Computed values

According to PBEsol+SOC, trigonal Ti3Ru4Ni2Al3 (space group P-3m1, trigonal) (P-3m1-type order, 33% pairs of dissimilar atoms) (remark: doubtful: it includes the strain energy of another functional's geometry) has an energy relative to the P-3m1 order with 67% unlike pairs of -2.477 meV/atom.